Ba₂ZnTeO₆ (space group Fm3̄m)
functional: hybrid DFT (HSE06)
calculated least direct gap: 2.62 eV